Relaxed structures from a DFT study of the reaction Al(CH3)2Cl* → Al(CH3)2* + Cl* on Al-terminated θ-CuAl2(001) precovered with 2.2 Me-amd per nm²

They can include metastable forms and reference structures, such as a clean host or a free molecule. Learned potentials proposed many of the starting structures, and made any amorphous part.

A slab (Al80C16Cu30H36N8), relaxed in rev-vdW-DF2 with the first 60 atoms held:
170
Lattice="13.5152 0 0 0 13.5152 0 0 0 25" pbc="T T F"
Al 2.275 0.068 6
Al 5.474 0.428 6
Al 13.447 2.275 6
Al 3.131 2.635 6
Al 7.681 2.771 6
Al 10.88 3.131 6
Al 5.338 4.978 6
Al 8.537 5.338 6
Al 13.087 5.474 6
Al 2.771 5.834 6
Al 10.744 7.681 6
Al 0.428 8.041 6
Al 4.978 8.177 6
Al 8.177 8.537 6
Al 2.635 10.384 6
Al 5.834 10.744 6
Al 10.384 10.88 6
Al 0.068 11.24 6
Al 8.041 13.087 6
Al 11.24 13.447 6
Cu 0 0 7.218
Cu 9.461 1.352 7.218
Cu 5.406 2.703 7.218
Cu 1.352 4.055 7.218
Cu 10.812 5.406 7.218
Cu 6.758 6.758 7.218
Cu 2.703 8.109 7.218
Cu 12.164 9.461 7.218
Cu 8.109 10.812 7.218
Cu 4.055 12.164 7.218
Al 3.987 0.924 8.435
Al 7.186 1.284 8.435
Al 11.736 1.419 8.435
Al 1.419 1.779 8.435
Al 9.393 3.627 8.435
Al 12.591 3.987 8.435
Al 3.627 4.122 8.435
Al 6.826 4.482 8.435
Al 1.284 6.33 8.435
Al 4.482 6.69 8.435
Al 9.033 6.826 8.435
Al 12.232 7.186 8.435
Al 6.69 9.033 8.435
Al 9.889 9.393 8.435
Al 0.924 9.529 8.435
Al 4.122 9.889 8.435
Al 12.096 11.736 8.435
Al 1.779 12.096 8.435
Al 6.33 12.232 8.435
Al 9.529 12.591 8.435
Cu 0 0 9.653
Cu 9.461 1.352 9.653
Cu 5.406 2.703 9.653
Cu 1.352 4.055 9.653
Cu 10.812 5.406 9.653
Cu 6.758 6.758 9.653
Cu 2.703 8.109 9.653
Cu 12.164 9.461 9.653
Cu 8.109 10.812 9.653
Cu 4.055 12.164 9.653
Al 8.219 8.53 10.749
Al 2.272 0.096 10.776
Al 3.102 2.639 10.811
Al 7.686 2.788 10.781
Al 10.916 3.099 10.776
Al 5.295 5.01 10.768
Al 8.541 5.342 10.84
Al 13.096 5.468 10.821
Al 2.77 5.843 10.778
Al 10.744 7.698 10.79
Al 0.433 8.005 10.806
Al 4.97 8.179 10.826
Al 2.645 10.39 10.83
Al 5.815 10.716 10.754
Al 10.412 10.868 10.805
Al 0.074 11.233 10.832
Al 11.228 13.421 10.799
Al 5.456 0.435 10.943
Al 13.449 2.249 10.852
Al 7.989 13.084 10.888
Cu 5.315 2.747 12.118
Cu 10.788 5.43 12.122
Cu 6.747 6.764 12.138
Cu 2.739 8.122 12.125
Cu 12.188 9.443 12.101
Cu 8.188 10.766 12.111
Cu 9.436 1.314 12.161
Cu 1.346 4.006 12.16
Cu 4.088 12.165 12.187
Cu 13.436 13.471 12.162
Al 6.586 9.094 12.896
Al 3.606 1.053 13.034
Al 12.49 3.863 12.973
Al 3.691 4.469 13.001
Al 6.903 4.461 12.978
Al 9.113 7.124 12.981
Al 0.955 9.543 13.05
Al 1.762 12.049 13.002
Al 9.735 12.5 12.957
Al 7.1 1.381 13.113
Al 9.396 3.608 13.083
Al 1.308 6.32 13.113
Al 12.315 7.154 13.067
Al 6.366 12.055 13.167
Al 11.663 1.295 13.314
Al 4.044 9.924 13.318
Al 1.029 1.795 13.433
Al 4.546 7.017 13.419
Al 10.093 9.609 13.409
Al 12.224 11.592 13.364
N 6.723 1.148 15.025
H 5.826 3.03 15.109
N 6.83 12.338 15.073
H 7.016 10.261 15.233
H 9.765 0.798 15.28
N 11.806 1.234 15.27
N 0.52 1.951 15.33
N 4.666 7.514 15.318
N 3.942 9.743 15.269
N 10.481 9.739 15.346
N 12.3 11.222 15.294
H 3.574 11.802 15.329
H 2.374 2.919 15.44
H 0.274 12.686 15.416
H 5.732 5.721 15.462
H 8.762 8.568 15.594
C 6.883 0.002 15.7
C 6.354 2.344 15.789
C 7.222 11.155 15.839
C 4.275 8.634 15.945
C 11.514 10.353 15.946
C 10.578 0.938 16.008
C 12.888 1.638 15.953
C 3.637 10.955 16.029
C 1.594 2.556 16.127
C 5.225 6.431 16.133
H 8.302 11.161 16.064
C 13.337 11.916 16.056
H 7.233 2.881 16.189
C 9.658 8.845 16.168
H 10.178 7.9 16.409
H 0.633 11.236 16.366
H 10.661 0.002 16.595
H 5.662 2.105 16.613
H 2.669 10.887 16.556
H 10.28 1.757 16.685
H 1.242 3.42 16.715
H 4.447 5.864 16.678
H 2.076 1.829 16.806
H 6.657 11.06 16.782
H 4.418 11.195 16.771
H 5.976 6.795 16.854
H 12.932 12.415 16.954
H 9.332 9.319 17.11
C 7.158 0.034 17.186
C 11.793 10.049 17.402
H 8.018 12.905 17.419
H 7.384 1.045 17.536
C 12.806 1.789 17.454
C 4.239 8.656 17.457
H 11.587 8.996 17.626
H 12.508 2.819 17.716
H 12.834 10.253 17.668
H 3.458 9.331 17.824
H 6.301 13.163 17.762
H 12.067 1.11 17.891
H 0.259 1.596 17.93
H 4.048 7.658 17.865
H 5.2 9.007 17.871
H 11.152 10.657 18.063
